Ni3Al (Pm-3m, No. 221), interstitial O diffusion, exposed to O2 at 1 bar, extrapolated from infinite dilution, ignoring compound formation
functional: r²SCAN + harmonic transition-state theory
remark: not checked against measurements; run without spin, though r2SCAN would give the crystal moments
log10 of the permeability in atoms/(m s) (800 °C): 15.6

RhAl (Pm-3m, No. 221), interstitial B diffusion, B2H6 and H2 partial pressures of 1 bar each, dilute-solution approximation, compound formation neglected
functional: PBEsol + harmonic transition-state theory on rescaled r²SCAN geometries and vibrations
remark: not checked against measurements
log10 of the permeability in atoms/(m s) (100 °C): -30.6
log10 of the permeability in atoms/(m s) (400 °C): -4.6
log10 of the permeability in atoms/(m s) (800 °C): 7.5